Calculated properties

1. one added water molecule (whole or as two hydroxyls) in amorphous In-Ga oxide (In:Ga = 3:1), at a site beside a void where it rests at charge 0 as two hydroxyls, with O bonded to In at 2.08 Å, In at 2.18 Å, and O bonded to Ga at 2.02 Å, In at 2.11 Å: HSE06 (remark: a learned potential made the glass; not checked against measurements, and a related check on crystals missed; one site in one model) energy as two hydroxyls less that as the whole molecule -0.38 eV
2. one added water molecule (whole or as two hydroxyls) in amorphous In-Ga oxide (In:Ga = 1:5), at a site beside a void where it rests at charge 0 as two hydroxyls, with O bonded to Ga at 1.92 Å, Ga at 2.02 Å, and O bonded to In at 2.18 Å, In at 2.21 Å: HSE06 (relaxed in HSE06) (remark: a learned potential made the glass; not checked against measurements, and a related check on crystals missed; one site in one model) energy as two hydroxyls less that as the whole molecule -0.87 eV
3. one added water molecule (whole or as two hydroxyls) in amorphous In-Ga-Zn oxide (In:Ga:Zn = 1:1:2), at a site beside a void where it rests at charge 0 as two hydroxyls, with O bonded to Ga at 1.91 Å, In at 2.13 Å, and O bonded to Zn at 1.98 Å, In at 2.21 Å: HSE06 (relaxed in HSE06) (remark: a learned potential made the glass; not checked against measurements, and a related check on crystals missed; one site in one model; includes a lasting rearrangement of the glass) energy as two hydroxyls less that as the whole molecule -0.27 eV
4. one added water molecule (whole or as two hydroxyls) in amorphous In-Ga-Zn oxide (In:Ga:Zn = 4:1:1), at a site beside a void where it rests at charge 0 as two hydroxyls, with O bonded to In at 2.25 Å, In at 2.28 Å, In at 2.46 Å, and O bonded to In at 2.30 Å, In at 2.36 Å, In at 2.43 Å, In at 2.55 Å: DD-PBE0 (remark: a learned potential made the glass; not checked against measurements, and a related check on crystals missed; one site in one model) energy as two hydroxyls less that as the whole molecule -1.12 eV
5. one excess H2O in molecular or dissociated (2 OH) form in a-InGaZnO (In/Ga/Zn = 4/2/3), at a site beside a void where it rests at charge 0 as two hydroxyls, with O bonded to Zn at 2.00 Å, In at 2.28 Å, In at 2.30 Å, and O bonded to Ga at 1.92 Å, In at 2.25 Å: HSE06 (remark: a learned potential made the glass; not checked against measurements, and a related check on crystals missed; one site in one model) energy as two hydroxyls less that as the whole molecule -0.90 eV
6. one added water molecule (whole or as two hydroxyls) in amorphous In-Ga oxide (In:Ga = 1:2), at a site beside a void where it rests at charge 0 as two hydroxyls, with O bonded to Ga at 1.92 Å, Ga at 2.12 Å, In at 2.48 Å, and O bonded to Ga at 1.98 Å, Ga at 1.98 Å: DD-PBE0 (remark: a learned potential made the glass; not checked against measurements, and a related check on crystals missed; one site in one model) energy as two hydroxyls less that as the whole molecule -1.17 eV
7. one excess H2O in molecular or dissociated (2 OH) form in a-InGaZnO (In/Ga/Zn = 2/1/3), at a site beside a void where it rests at charge 0 as two hydroxyls, with O bonded to Zn at 2.16 Å, In at 2.19 Å, Zn at 2.29 Å, and O bonded to Zn at 2.02 Å, Zn at 2.16 Å, In at 2.16 Å: HISS (remark: a learned potential made the glass; not checked against measurements, and a related check on crystals missed; one site in one model) energy as two hydroxyls less that as the whole molecule -1.31 eV
8. one excess H2O in molecular or dissociated (2 OH) form in a-InGaZnO (In/Ga/Zn = 3/2/1), at a site beside a void where it rests at charge 0 as two hydroxyls, with O bonded to In at 2.11 Å, In at 2.14 Å, and O bonded to Zn at 1.99 Å, In at 2.06 Å: r2SCAN (remark: a learned potential made the glass; not checked against measurements, and a related check on crystals missed; one site in one model) energy as two hydroxyls less that as the whole molecule -0.49 eV
9. one added water molecule (whole or as two hydroxyls) in amorphous In-Ga-Zn oxide (In:Ga:Zn = 2:1:1), at a site beside a void where it rests at charge 0 as two hydroxyls, with O bonded to Ga at 1.86 Å, Zn at 1.95 Å, and O bonded to Ga at 2.03 Å, Zn at 2.05 Å, In at 2.21 Å: DD-PBE0 (remark: a learned potential made the glass; not checked against measurements, and a related check on crystals missed; one site in one model) energy as two hydroxyls less that as the whole molecule -0.66 eV
10. one added water molecule (whole or as two hydroxyls) in amorphous In-Zn oxide (In:Zn = 2:1), at a site beside a void where it rests at charge 0 as two hydroxyls, with O bonded to Zn at 1.94 Å, In at 2.18 Å, Zn at 2.23 Å, and O bonded to Zn at 2.20 Å, In at 2.20 Å, In at 2.21 Å: HISS (remark: a learned potential made the glass; not checked against measurements, and a related check on crystals missed; one site in one model) energy as two hydroxyls less that as the whole molecule -0.56 eV
11. one added water molecule (whole or as two hydroxyls) in amorphous In-Zn oxide (In:Zn = 1:5), at a site beside a void where it rests at charge 0 as two hydroxyls, with O bonded to Zn at 1.94 Å, Zn at 1.98 Å, Zn at 2.30 Å, and O bonded to Zn at 1.97 Å, Zn at 2.16 Å, Zn at 2.22 Å: HSE06 (remark: a learned potential made the glass; not checked against measurements, and a related check on crystals missed; one site in one model) energy as two hydroxyls less that as the whole molecule -1.09 eV
12. interstitial H2O (molecular or as 2 OH) in low-density amorphous InGaZnO4 (ρ = 5.24 g/cm³), at a site beside a void where it rests at charge 0 as two hydroxyls, with O bonded to Zn at 2.04 Å, In at 2.15 Å, In at 2.61 Å, and O bonded to Zn at 1.90 Å, Zn at 2.00 Å: HISS (remark: a learned potential made the glass; not checked against measurements, and a related check on crystals missed; one site in one model) energy as two hydroxyls less that as the whole molecule -0.62 eV